Calculations on HfTi2NbN4 [Pmm2, orthorhombic] with r2SCAN+rVV10 (remark: doubtful: it includes the strain energy of another functional's geometry) yield a formation energy per atom of -1.77 eV per atom.

With HSEsol, we obtain for PdAu2Zn [I-4m2, tetragonal] a DOS within ~0.2 eV of EF of 0.200 states/eV per atom and an average electron speed at the Fermi level of 13.31 10⁵ m/s.

With r2SCAN+D3(BJ), we obtain for BaMnAs [P4/nmm, tetragonal] (remark: doubtful: it relaxed to a cell whose proportions differ from the given one's by over 8%; without LO-TO splitting) a top zone-centre optical mode of 210 cm^-1.

With r²SCAN, we obtain for ordered Sc0.6Ga0.2Al0.2N [I4mm, tetragonal] a lattice parameter a of 3.104 Å, a lattice parameter c of 21.80 Å, a density of 4.769 g cm⁻³ and an average distance from each atom to its closest neighbor of 2.125 Å.